formula; symmetry; system; method; remark; result
Al2RuPd; #225; lattice fixed to that of Hf2RuPd; optB88-vdW; doubtful; mean magnitude of the group velocity on the Fermi surface 4.232 10⁵ m/s
BeCu2; #139; -; SCAN+rVV10; doubtful; mean magnitude of the group velocity on the Fermi surface 10.38 10⁵ m/s
Mg2In; #139; -; rSCAN; -; mean magnitude of the group velocity on the Fermi surface 11.98 10⁵ m/s
CdSn; #221; -; rVV10; doubtful; mean magnitude of the group velocity on the Fermi surface 12.14 10⁵ m/s
TiPtNiZn; #119; -1.5% uniaxial deformation along [100]; r2SCAN meta-GGA; -; "mean magnitude of the group velocity on the Fermi surface 1.844 10⁵ m/s; energy relative to the unstrained structure 0.646 meV/atom; applied uniaxial stress (σ > 0 for tension) -1.071 GPa"
Zr2AgAl; #123; +1.5% uniaxial deformation along [110]; MS-B86bl; -; "mean magnitude of the group velocity on the Fermi surface 3.587 10⁵ m/s; energy relative to the unstrained structure 1.232 meV/atom; applied uniaxial stress (σ > 0 for tension) 1.611 GPa"
CaCuB; P-6m2; -; DFT (PBEsol); doubtful; "mean magnitude of the group velocity on the Fermi surface 4.724 10⁵ m/s; (ρλ)_c 16.72 10⁻¹⁶ Ω m²"
B2 MnPd; -; -1.2% (001) biaxial strain; SCAN; "not the ground state; doubtful"; mean magnitude of the group velocity on the Fermi surface 5.741 10⁵ m/s
LaRuZn; #187; -; DFT-LDA; doubtful; mean magnitude of the group velocity on the Fermi surface 3.234 10⁵ m/s
Y2RuNi; #123; -; r2SCAN+rVV10; doubtful; mean magnitude of the group velocity on the Fermi surface 4.545 10⁵ m/s
tin arsenide; #194; -; M06-SX; doubtful; mean magnitude of the group velocity on the Fermi surface 13.42 10⁵ m/s
SnCoGe; #216; -; r2SCAN meta-GGA; doubtful; mean magnitude of the group velocity on the Fermi surface 6.007 10⁵ m/s
Hf2ZnN; #166; +1.2% (0001) biaxial strain; r2SCAN meta-GGA; doubtful; mean magnitude of the group velocity on the Fermi surface 5.000 10⁵ m/s
Zr3Zn; #221; -; DFT (PBEsol); doubtful; mean magnitude of the group velocity on the Fermi surface 2.909 10⁵ m/s
ScIn2Al; P4/mmm; on the lattice of YIn2Al; HSE12s; doubtful; mean magnitude of the group velocity on the Fermi surface 4.786 10⁵ m/s
L12 TiPd3; Pm-3m; -1.5% biaxial strain in the (111) plane; r2SCAN meta-GGA; -; "mean magnitude of the group velocity on the Fermi surface 2.330 10⁵ m/s; energy relative to the unstrained structure 8.662 meV/atom; average of the two in-plane principal stresses (tension taken as positive) -6.533 GPa"
ordered W0.5Mo0.5Rh; #25; -; AM05; doubtful; mean magnitude of the group velocity on the Fermi surface 4.976 10⁵ m/s
Nb2Ag; #139; -; DFT (PBEsol); doubtful; mean magnitude of the group velocity on the Fermi surface 5.144 10⁵ m/s
InGaSb2; P2/m; on the lattice of InAuSb2; DFT (PBEsol); doubtful; mean magnitude of the group velocity on the Fermi surface 8.497 10⁵ m/s
ScHfCuZn; #99; -; LDA (VWN); doubtful; mean magnitude of the group velocity on the Fermi surface 1.930 10⁵ m/s
HfZr2Al; P4/mmm; -; vdW-DF-cx; doubtful; mean magnitude of the group velocity on the Fermi surface 2.901 10⁵ m/s
NiAs-type palladium monotelluride; -; -0.75% uniaxial deformation along [0001]; v2-sregTM; doubtful; mean magnitude of the group velocity on the Fermi surface 5.642 10⁵ m/s
NiAs-type titanium monosulfide; -; -2.4% (10-10) biaxial strain; r2SCAN+rVV10; -; "mean magnitude of the group velocity on the Fermi surface 2.981 10⁵ m/s; energy relative to the unstrained structure 14.47 meV/atom; average of the two in-plane principal stresses (tension taken as positive) -6.842 GPa"
AgSb2; #164; -; r2SCAN meta-GGA; doubtful; mean magnitude of the group velocity on the Fermi surface 9.165 10⁵ m/s
AgSbSn; I4mm; -; r2SCAN+SOC; doubtful; mean magnitude of the group velocity on the Fermi surface 7.943 10⁵ m/s
Ru3Ir; Pmm2; -; HSE06 hybrid DFT; doubtful; mean magnitude of the group velocity on the Fermi surface 6.475 10⁵ m/s
Rh2CuV; Fm-3m; -; r2SCAN-L; -; mean magnitude of the group velocity on the Fermi surface 2.587 10⁵ m/s
Pd3Zn; #47; -; DFT (PBEsol); -; "mean magnitude of the group velocity on the Fermi surface 3.009 10⁵ m/s; direction-averaged Drude plasma frequency 5.289 eV; mean ρ0 × λ over crystal directions 9.177 10⁻¹⁶ Ω m²"
Ir2ZnAl; #123; -; DFT-LDA; doubtful; mean magnitude of the group velocity on the Fermi surface 9.989 10⁵ m/s
indium bismuthide; #129; +0.8% (001) biaxial strain; DFT (PBEsol); -; "mean magnitude of the group velocity on the Fermi surface 6.662 10⁵ m/s; energy relative to the unstrained structure 0.817 meV/atom; average of the two in-plane principal stresses (tension taken as positive) 0.494 GPa"
In; Cmcm; -; HSE06 hybrid DFT; doubtful; mean magnitude of the group velocity on the Fermi surface 15.00 10⁵ m/s
Pd2PtSn; P4/mmm; -1.5% biaxial strain in the (001) plane; LAK; -; "mean magnitude of the group velocity on the Fermi surface 2.332 10⁵ m/s; energy relative to the unstrained structure 5.439 meV/atom; average of the two in-plane principal stresses (tension taken as positive) -3.370 GPa"